DFT results

PBEsol ΔSCF on r²SCAN+rVV10 geometries predicts that an S atom (bonded to H and C, and to Ti of the surface; donating an H bond to O) of intact adsorbed BuSH on pristine anatase TiO₂(101) (coverage 0.86 per nm²) (remark: its lab check passed, but had no case like this) has a S 2p3/2 binding energy (referenced to the vacuum level of the adsorbate-free surface, calibrated to one measured line) of 168.83 eV.